r2SCAN run on Y2SSe2 (space group Immm), (100)-plane biaxial strain: +1.5% finished: distance from yttrium to the furthest atom in its first coordination sphere = 2.898 angstrom, (100) out-of-plane strain = -0.495 %
HSE06 run on YBS3 (space group C2/m), (001)-plane biaxial strain: +1.5% finished: distance from yttrium to the furthest atom in its first coordination sphere = 3.027 angstrom, (001) out-of-plane strain = -1.413 %
r2SCAN run on Y2Ag2Se3S (space group Cm), at 4 GPa finished: distance from yttrium to the furthest atom in its first coordination sphere = 2.852 angstrom, relative volume change = -8.310 %
r2SCAN run on YScInN3 (space group Imm2) finished: distance from yttrium to the furthest atom in its first coordination sphere = 2.394 angstrom
r2SCAN run on YPb2 (space group Cmcm), -0.75% biaxial strain in the (100) plane finished: distance from yttrium to the furthest atom in its first coordination sphere = 3.924 angstrom
r2SCAN run on YAgSn2S4 (space group P2/m), -1% uniaxial deformation along [001] finished: distance from yttrium to the furthest atom in its first coordination sphere = 2.772 angstrom, avg. transverse strain εT = 0.405 %